Simulation summary

Experiment gives CuSbS2 (Pnma) an ionisation energy of 4.98 eV (XPS). With r2SCAN+rVV10, we obtain for the chalcostibite CuSbS₂ (100) surface [Pnma] (slab thickness = 6.0 Å) an ionization potential (IP) of 5.06 eV.

Calculations on ordered Sc₀.₆In₀.₄N [Immm] with PET-OMat-S (machine-learned potential) yield an enthalpy of formation of -1.04 eV/atom.

With PBE, we obtain for bismuth substituting for germanium (Bi(Ge)) (next to 3 Ge and 1 Si) in ordered Si₀.₅Ge₀.₅ [P2₁/m] (biaxial ε_∥ = -1.2% in (001) ({110} in cubic indices), 1/16 substitution) a substitutional energy of 1.51 eV.

Calculations on Nb3VO8 [Immm] with LDA (remark: doubtful) yield a mean atomic volume of 11.0 A^3/atom.

Calculations on Ta2Nb3Mo [P-3m1] with PBEsol yield a volumetric mass density of 11.93 g/cm^3, a mean distance to the closest neighbouring atom of 2.784 angstrom, a length of lattice vector a of 4.605 angstrom, a c of 5.583 angstrom, an average distance between Ta and its 8 nearest neighbours of 2.816 angstrom and an average distance between Mo and its 8 nearest neighbours of 2.800 angstrom.

With PBEsol, we obtain for hafnium substituting for niobium (Hf(Nb)) in Ta₂NbIr [Fm-3m] (1-in-8 replacement) a substitutional energy of 0.70 eV.

Calculations on neutral lithium in an interstitial position (Liᵢ) in Cs₂PtCl₆ [Fm-3m] (36-atom cell, μ_i = μ_i(pure element)) with r2SCAN+D3(BJ) (remark: doubtful: it includes the strain energy of another functional's geometry) yield a defect formation energy of -1.50 eV.

Calculations on a neutral O interstitial in SnGeSi [P3m1] (24-atom cell, from the pure elements) with PBEsol yield a defect formation energy of -2.07 eV.

Calculations on the VTaO₄ (010) surface [Cmmm] (slab thickness = 6.7 Å) with PBEsol yield a mean density of states in a window of roughly ±0.2 eV centred on E_F of 0.469 states/eV per atom, a spin polarization ratio near the Fermi energy of 99.97 % and a largest atomic spin magnetic moment of 1.353 Bohr magnetons.

With LDA, we obtain for a neutral Si vacancy (site 1 of 2) in GeSi5N8 [I-4] (56-atom cell) a net magnetic moment of the simulation cell (spin only) of 4 Bohr magnetons and a largest atomic spin magnetic moment of 0.413 Bohr magnetons.

Calculations on Co substituting for Au in Au [Fm-3m] (1 in 27) with PET-OMat-S (machine-learned potential) yield a substitutional energy of 0.77 eV.

Calculations on the TiMo (100) surface [Cmmm] (slab thickness = 4.7 Å) with r2SCAN yield a mean density of states in a window of roughly ±0.2 eV centred on E_F of 1.179 states/eV per atom.

Calculations on Cd₅HgSe₃Te₃ [Cm] with PBEsol yield a bulk modulus B_0 of 46 GPa.

Calculations on La₄MnFeCo₂Si₄ [I-42m] with WC (remark: doubtful: it includes the strain energy of another functional's geometry) yield a mixing energy relative to La₂MnCoSi₂ and La₂FeCoSi₂ in the P-4m2 structure of -1.259 meV/atom.

With r2SCAN, we obtain for ordered Sn₀.₅Si₀.₅O₂ [P2₁] a length of lattice vector a of 5.321 angstrom, a cell length b of 4.244 angstrom and a c of 7.739 angstrom.

Calculations on a neutral vacant magnesium site (Va(Mg)) (site 1 of 2) in MgZn₂O₃ [R3] (24-atom cell, μ_i = μ_i(pure element)) with r2SCAN yield a defect formation energy of 8.87 eV.

With HSE06@PBE, we obtain for lanthanum substituting for hafnium (La(Hf)) (site 3 of 3) in HfSiC₂ [P3m1] (1-in-12 replacement) (remark: doubtful) a theoretical widest gap in the density of states around E_F of 1.103 eV.

With MACE-MPA-0 (machine-learned potential), we obtain for ordered Sn₃Mg₀.₅Zn₀.₅O₄ [P1] a mean atomic volume of 19.1 A^3/atom.

Calculations on carbon substituting for nitrogen (C(N)) in Zr₂AlN MAX phase (1-in-8 replacement) with PBE yield a length of lattice vector a of 3.262 angstrom, a c of 14.43 angstrom, a mean dopant-site bond length (CN = 6) of 2.280 angstrom and a relative change in volume per atom of 0.596 %.

With HSE06, we obtain for a neutral vacant scandium site (Va(Sc)) in ordered Sc₀.₅Al₀.₅N [Pmn2₁] (32-atom supercell) a theoretical widest gap in the density of states around E_F of 1.734 eV, a theoretical energy gap between occupied and unoccupied states of 0.824 eV, a net magnetic moment of the simulation cell (spin only) of 3 Bohr magnetons and a largest atomic spin magnetic moment of 0.588 Bohr magnetons.

With PBEsol, we obtain for a neutral Se vacancy (next to 3 Cd and 1 Zn) in Cd3Zn3Se2Te4 [P3m1] (36-atom cell) an average outward movement of the atoms coordinating the defect site of -0.323 angstrom and a largest displacement of a host atom of 0.789 angstrom.

With SevenNet-0 (machine-learned potential), we obtain for bismuth substituting for zirconium (Bi(Zr)) in Zr₂TiN₃ [I4/mmm] (1-in-10 replacement) a substitutional energy of 6.80 eV.

Calculations on Zr₃C₂N [P6₃22] with r2SCAN (remark: doubtful: it includes the strain energy of another functional's geometry) yield an enthalpy of formation of -1.21 eV/atom.

Calculations on an atomically thin sheet of PtSSe [P2₁/m] (1-layer) with LDA yield an ionization potential (IP) of 6.02 eV.